Simulation summary

Compound & Symmetry & System & Method & Remark & Result & experimental value \\
\hline
AlLiTe$_2$ & P$\bar{3}$m1 & - & HSE06 & - & theoretical lowest direct band-gap energy E$_{dir}$ 1.908 eV; m$_h$* (harmonic average over directions) 0.335 m0 & - \\
Hf4GaC2Se & P-6m2 & - & r2SCAN+rVV10 & - & DOS near E$_F$ (about ±0.2 eV) 0.194 states/eV per atom & - \\
AlGa$_3$P$_2$N$_2$ & Cmm2 & - & r2SCAN & - & formation energy per atom -0.5 eV/atom & - \\
In$_2$CuAsSe$_2$ & I$\bar{4}$m2 & +1.5% isotropic strain within the (001) plane & BEEF-vdW & without LO-TO splitting & maximum zone-center phonon frequency (no LO-TO splitting) 203 cm^-1 & - \\
SeIBr & P1 & - & rVV10 & - & atomic volume 37 Å^3/atom & - \\
TiZr$_3$O$_8$ & P$\bar{4}$3m & - & HSEsol & - & theoretical lowest direct band-gap energy E$_{dir}$ 5.098 eV & - \\
Pt2Si & I4/mmm & +2% uniaxial strain along [001], other dimensions held & HSE06 & - & theoretical band-gap energy 0.0 eV & - \\
YScIn2N4 & P4mm & -1% biaxial strain in the (001) plane & r2SCAN & - & lowest ω$_{opt}$(Γ) (< 0 if imaginary) 108.2 cm^-1 & - \\
Ni8Ga & I4/mmm & - & PBEsol & - & atomic volume 11 Å^3/atom & - \\
Pt$_4$Ru$_3$Fe & I4/mmm & - & PBEsol & not the ground state & compression modulus 292 GPa & - \\
ZnSrO$_2$ & R$\bar{3}$m & pressurized to 6 GPa & PBEsol+D3(BJ)+U & - & lowest ω$_{opt}$(Γ) (< 0 if imaginary) 108.5 cm^-1 & - \\
wurtzite MgTe & - & +0.75% isotropic strain within the (0001) plane & HSE06 & - & theoretical band-gap energy 3.2 eV & unstrained MgTe (β, wurtzite, P63mc): band gap = 3.49 eV (direct) \\
Al$_2$In$_3$P$_5$ & R3m & - & r2SCAN & - & formation energy per atom -0.5 eV/atom & - \\
Au & - & -0.75% [111] uniaxial strain & r2SCAN & - & length of lattice vector a 4.124 angstrom; calculated density 18.66 g/cm3; ⟨d$_{NN}$⟩ 2.905 angstrom; shortest Au nearest-neighbour distance 2.905 angstrom; longest Au–neighbour distance in the first coordination sphere 2.927 angstrom & unstrained Au (Fm-3m): a = 4.079 Å (298 K); unstrained Au (native gold, Fm-3m): density = 19.3 g/cm³ \\
LaNiBi & F-43m & - & AM05 & - & formation energy per atom -0.7 eV/atom & - \\
La$_2$EuO$_4$I & P4/mmm & - & PBEsol & - & elastic tensor component C$_{44}$ 15.53 GPa; maximum site-projected spin moment 6.103 μB; isotropic Poisson ratio (VRH) 0.277; longitudinal wave velocity of the polycrystalline aggregate 3.884 km/s; polycrystalline transverse sound velocity 2.157 km/s; Debye temperature Θ$_D$ from the average sound velocity 265.3 K & - \\